DFT results

formula	system	method	remark	result
bare Ir(111)	surface Ir atom (bonded to 9 Ir, and to I of the adsorbate; 0.1 Å above the adsorbate-free surface's top heavy atom) beside intact adsorbed HI, coverage 0.98 per nm²	r2SCAN on r2SCAN+rVV10 geometries	at best metastable, as a reacted form is lower	initial-state Bader charge of Ir (no core hole) -0.09 e; Ir Bader charge (core-hole state, incl. hole charge) -0.23 e
clean (110) surface of tungsten	N atom (in C2H6N; bonded to 2 C, and to 2 W of the surface) of reacted Ta(NMe2)5 (split into C8H24N4Ta (on W) and C2H6N (on W)), adsorbed at a surface density of 0.88 × 10¹⁴ per cm²	PBEsol ΔSCF on r2SCAN+rVV10 geometries	not checked against measurements; other products may be lower	core-level N 1s binding-energy shift (relative to N bonded to 2 C and Ta in gaseous Ta(NMe2)5, a mean over 5 such atoms, after adding the adsorbate-free surface's work function) 0.99 eV
amorphous oxide of Ga and Zn in the atomic ratio 1:5	O atom (bonded to 1 Ga and 2 Zn at 1.85 to 1.93 Å), defect-free, melt-quenched sample 6	r2SCAN	such values missed their lab check; a learned potential made the glass	NQCC C_Q for ¹⁷O 3.38 MHz; asymmetry parameter of the nuclear quadrupole interaction 0.22
acidic Si–O hydrolysis (cluster: Si(CH3)F2-OSiH3, model for: low-k SiCOH, etchant: aq. H3O⁺)	3 additional explicit H₂O, etchant at 1 mol L⁻¹, associative reaction path	ωB97M-V/SMD//B3LYP-D4	this method missed its lab check; in ωB97M-V/SMD it lies below a neighboring minimum, so is no barrier from that side; probably too high, as the hydronium must stay beside the bond	ΔG‡(TS1) vs. separated reactants (Si–O formation, 25 °C) 81.4 kJ/mol; G(TS3, Si-O breaking + H transfer) − G(separated reactants) at 25 °C 84.5 kJ/mol